Computed values

SiGe (F-43m) with Bi on 6.25% of the Ge sites (1.5×10²¹ cm⁻³) (ordered alloy, periodic array of neutral dopants, at the undoped r2SCAN lattice, no spin-orbit coupling) was studied in TASK on r2SCAN geometries (remark: not checked against measurements), where its energy of the conduction valley at L relative to the band edge (undoped host) equals 0.541 eV and its change on doping in the energy of the conduction valley at L relative to the band edge equals 0.088 eV.